Calculated properties

| crystal | symmetry | functional | hole mass (harmonic mean over directions) [m_e] |
|---|---|---|---|
| Ba2O9Si3Sr | R-3m, no. 166 | revTPSS | 1.826 |
| As2Sr3 | P-3m1, no. 164 | PBEsol | 0.256 |